BaMg2 (P63/mmc, hexagonal) / DFT-r2SCAN / calculated electronic band gap 0.00 eV
Cs2NaTlBr6 (Fm-3m, cubic) / r2SCAN+rVV10 / calculated electronic band gap 1.28 eV
YAs2P3 (P21/m) / DFT-r2SCAN / calculated electronic band gap 0.20 eV
ordered Ta1.5Nb0.5O3 (R-3, rhombohedral) / DFT-r2SCAN / calculated electronic band gap 0.21 eV